{"compound": "reaction B2* → 2 B* on Ru/Si-terminated CsCl-type RuSi(110)", "method": "optB88-vdW//rev-vdW-DF2", "remark": "the same calculation in rev-vdW-DF2 missed its lab check", "activation energy from the adsorbed reactant [eV]": 0.61}
{"compound": "reaction Mo((CH3)3CN)* → Mo(CH3C(CH2)(CH3)N)* + H* on Mo/N-terminated β-Mo2N(001)", "method": "optB88-vdW//rev-vdW-DF2", "remark": "the same calculation in rev-vdW-DF2 missed its lab check; the program warned about an electronic state", "activation energy from the adsorbed reactant [eV]": 0.91}
{"compound": "CHCC(ads) → CH(ads) + C2(ads) on mixed-terminated (Co/Si) CoSi₂(110)", "method": "r2SCAN+rVV10//rev-vdW-DF2", "remark": "the same calculation in rev-vdW-DF2 missed its lab check", "activation energy from the adsorbed reactant [eV]": 1.75}
{"compound": "dissociation of adsorbed HCOO into adsorbed HCO and O on Ru(10-11)", "method": "r2SCAN+rVV10//rev-vdW-DF2", "remark": "the same calculation in rev-vdW-DF2 missed its lab check", "activation energy from the adsorbed reactant [eV]": 0.76}
{"compound": "surface reaction Al(C₂H₅)F_ads → AlF_ads + C₂H₅_ads on RuAl(100), Al termination", "method": "r2SCAN+rVV10//rev-vdW-DF2", "remark": "the same calculation in rev-vdW-DF2 missed its lab check", "activation energy from the adsorbed reactant [eV]": 0.90}
{"compound": "CH₃CH₂CH₂* → CH₃CH₂CH* + H* on the Al-terminated θ-CuAl₂(001) surface", "method": "rev-vdW-DF2", "remark": "this method missed its lab check", "activation energy from the adsorbed reactant [eV]": 1.46}
{"compound": "elementary step CH₃N(CH₃)CH₂CHN(CH₃)CH₃* → CH₃N(CH₃)CH₂CHN(CH₂)CH₃* + H* at the Al/Co-terminated (110) surface of CoAl", "method": "r2SCAN+rVV10//rev-vdW-DF2", "remark": "the same calculation in rev-vdW-DF2 missed its lab check; the slab's lower magnetic state isn't used", "activation energy from the adsorbed reactant [eV]": 0.43}
{"compound": "dissociation of adsorbed SiH₂Cl into adsorbed SiHCl and H on Rh(211)", "method": "RPBE//rev-vdW-DF2", "remark": "a bond is so stretched that an adsorbate may be little more than its pieces", "activation energy from the adsorbed reactant [eV]": 0.01}
{"compound": "surface reaction Mo(OH)Cl₄_ads → MoCl₄_ads + OH_ads on Mo₃Si(110), Si termination", "method": "optB88-vdW//rev-vdW-DF2", "remark": "the same calculation in rev-vdW-DF2 missed its lab check", "activation energy from the adsorbed reactant [eV]": 0.20}
{"compound": "Al(C₂H₅)₃Br* ⟶ Al(C₂H₅)₃* + Br* at the Al-terminated (110) facet of γ-phase TiAl", "method": "RPBE//rev-vdW-DF2", "activation energy from the adsorbed reactant [eV]": 0.43}
{"compound": "the reaction Al(Me-amd)(CH3)2* → Al(Me-amd)(CH3)* + CH3* on Ni(111)", "system": "Me-amd: N,N'-dimethylacetamidinate", "method": "rev-vdW-DF2", "remark": "this method missed its lab check", "activation energy from the adsorbed reactant [eV]": 0.07, "saddle-point energy with respect to the gaseous reactant [eV]": -1.73}
{"compound": "reaction Mo(EtCp)2* → Mo(cyclo[C(CHCH3)CHCHCHCH])(EtCp)* + H* on Mo(110)", "method": "optB88-vdW//rev-vdW-DF2", "remark": "the same calculation in rev-vdW-DF2 missed its lab check", "activation energy from the adsorbed reactant [eV]": 0.59}
{"compound": "Ti(NH₃)Br₃*-to-Ti(HBr)(NH₂)Br₂* step over the N/Ti-terminated TiN(100) facet", "method": "optB88-vdW//rev-vdW-DF2", "remark": "the same calculation in rev-vdW-DF2 missed its lab check; further bonds break past the saddle", "activation energy from the adsorbed reactant [eV]": 1.87}
{"compound": "surface reaction chain-C6(ads) → CCCC(ads) + C2(ads) on Ir(211)", "system": "chain-C6: a chain of bare carbon atoms", "method": "RPBE//rev-vdW-DF2", "activation energy from the adsorbed reactant [eV]": 0.96}
{"compound": "the reaction Si3H8* → SiH3SiH2SiH2* + H* on Si-terminated TiSi(210) (axes b < c < a)", "method": "rev-vdW-DF2", "remark": "this method missed its lab check; an adsorbate has partly split; it probably has a faster way to split", "activation energy from the adsorbed reactant [eV]": 0.13}
{"compound": "CH₃NCCH₂(ads) → CH₃N(ads) + CH₂C(ads) on mixed-terminated (Al/Ni) NiAl(110)", "method": "r2SCAN+rVV10//rev-vdW-DF2", "remark": "the same calculation in rev-vdW-DF2 missed its lab check", "activation energy from the adsorbed reactant [eV]": 1.20, "saddle-point energy with respect to the gaseous reactant [eV]": -1.01}
{"compound": "ligand loss from Al(CH₃CH(CH₂)CH₃)2Br* to give Al(CH₃CH(CH₂)CH₃)Br* and CH₃CH(CH₂)CH₃* on aluminum/scandium-terminated Al₃Sc(111)", "method": "RPBE//rev-vdW-DF2", "activation energy from the adsorbed reactant [eV]": 0.68, "saddle-point energy with respect to the gaseous reactant [eV]": 0.38}
{"compound": "dissociation step *CH₃C(CH₂)N → *CH₃CN + *CH₂ on the (111) facet of Cu", "method": "rev-vdW-DF2", "remark": "this method missed its lab check", "activation energy from the adsorbed reactant [eV]": 1.43}
{"compound": "the reaction C2H5* → C2H4* + H* on Si-terminated ZrSi2(021) (axes c < a < b)", "method": "r2SCAN+rVV10//rev-vdW-DF2", "remark": "the same calculation in rev-vdW-DF2 missed its lab check", "activation energy from the adsorbed reactant [eV]": 1.69}
{"compound": "the reaction SiHOCH(CH3)2* → SiOCH(CH3)2* + H* on Si-terminated C49-TiSi2(021) (axes a < c < b)", "method": "rev-vdW-DF2", "remark": "this method missed its lab check; the surface itself rearranges", "activation energy from the adsorbed reactant [eV]": 0.17}
{"compound": "elementary step CH₃CH(CH₃)NCHCHNH* → CH₃CH(CH₃)NCHCHN* + H* at the Ni/Si-terminated (111) surface of NiSi", "method": "optB88-vdW//rev-vdW-DF2", "remark": "the same calculation in rev-vdW-DF2 missed its lab check; the surface itself rearranges", "activation energy from the adsorbed reactant [eV]": 1.24}
{"compound": "the reaction Si2* → 2 Si* on Al-terminated Al3Ti(110)", "method": "r2SCAN+rVV10//rev-vdW-DF2", "remark": "the same calculation in rev-vdW-DF2 missed its lab check", "activation energy from the adsorbed reactant [eV]": 0.29}
{"compound": "CHCHCCCHCH* → CHCHCCCH* + CH* on Si-terminated IrSi(011) (b < a < c)", "method": "RPBE//rev-vdW-DF2", "activation energy from the adsorbed reactant [eV]": 2.03}
{"compound": "reaction SiOC(CH3)(CHC(CH3)(O))* → acac* + Si* on Si-terminated PtSi(011) (axes b < a < c)", "system": "acac: acetylacetonate", "method": "rev-vdW-DF2", "remark": "this method missed its lab check; the barrier may be too low, as DFT didn't follow the whole path; a much lower path may exist", "activation energy from the adsorbed reactant [eV]": 1.35}
{"compound": "elementary step CH₃CCHCCH₂* → CH₂CCHCCH₂* + H* at the Al/Rh-terminated (110) surface of RhAl", "method": "optB88-vdW//rev-vdW-DF2", "remark": "the same calculation in rev-vdW-DF2 missed its lab check", "activation energy from the adsorbed reactant [eV]": 0.47}
{"compound": "the reaction CH3O* → CH3* + O* on Pt(111)", "method": "rev-vdW-DF2", "remark": "this method missed its lab check", "activation energy from the adsorbed reactant [eV]": 1.39}
{"compound": "elementary step SiH₂SiH₂_ads → 2 SiH₂_ads at the Si-terminated tetragonal WSi₂(112) surface", "method": "RPBE//rev-vdW-DF2", "activation energy from the adsorbed reactant [eV]": 1.04}